Calculated properties

| compound | symmetry | theory | net magnetization [Bohr magnetons per atom] |
|---|---|---|---|
| ordered ZrBr0.5Cl2.5 | Amm2 | r2SCAN+rVV10 | 0.0 |